Computed values

Formula, System, Method, Remark, Thermodynamic charge-state transition energy (+2/+1) measured from the valence band top of amorphous Si₃N₄ [eV]
an O vacancy near the interface of SiO2 on Si3N4, "5.1 Å into the amorphous SiO2 from interface 1, at a site bonded to 2 Si", TASK, one site in one model; a metastable level in HSE06; includes a wider rearrangement of the stack; not converged with the cell's size; the same calculation in HSE06 missed its lab check, 0.62